Calculated properties

Task: estimate the PBE result for a tin atom occupying an indium lattice site in corundum-type In2O3 (1 of 12 replaced) (remark: doubtful: it includes the strain energy of another functional's geometry).
Answer: substitution energy E_sub 0.36 eV

Q: What does MACE-MPA-0 (machine-learned potential) give for a bismuth atom occupying a sulfur lattice site (site 1 of 2) in HgS (P6_3mc, no. 186) (biaxial ε_∥ = +0.75% on (0001), doping level 1/16)?
A: The substitution energy E_sub is 1.22 eV.

Q: What does SevenNet-l3i5 (machine-learned potential) give for an arsenic atom occupying a carbon lattice site (site 1 of 3) in moissanite-6H (SiC) (1 of 24 replaced)?
A: The substitution energy E_sub is 2.44 eV.

Q: What does LDA give for an arsenic atom occupying a selenium lattice site (next to 3 Ti) in TiMoS2Se2 (P3m1, no. 156) (1 of 8 replaced) (remark: doubtful: it includes the strain energy of another functional's geometry)?
A: The substitution energy E_sub is 1.62 eV.

Q: What does PBE give for a selenium atom occupying an arsenic lattice site in ordered AlP0.5As0.25Sb0.25 (Pm, no. 6) (1 of 4 replaced) (remark: doubtful)?
A: The substitution energy E_sub is 0.22 eV.

Task: estimate the LDA result for a zinc atom occupying a cadmium lattice site in ordered Mg0.5Cd0.5SnO3 (R3, no. 146) (1 of 4 replaced) (remark: doubtful: it includes the strain energy of another functional's geometry).
Answer: substitution energy E_sub -0.54 eV

Q: What does PBEsol give for a phosphorus atom occupying a nitrogen lattice site (site 4 of 4) in HfZr5N6 (Pmmm, no. 47) (1 of 12 replaced)?
A: The substitution energy E_sub is 3.18 eV.

Q: What does PBE+D3(BJ) give for a bismuth atom occupying a hafnium lattice site in HfTe2 (P-3m1, no. 164) (1 of 9 replaced)?
A: The substitution energy E_sub is 2.54 eV.